{"formula": "Mg₄Te₃S", "sg": "Pmn2₁", "xc": "r²SCAN+rVV10", "G-modulus [GPa]": 14, "Young modulus [GPa]": 38}
{"formula": "Pt₃Cd₂", "sg": "P4/m", "xc": "r²SCAN", "bulk modulus K [GPa]": 176}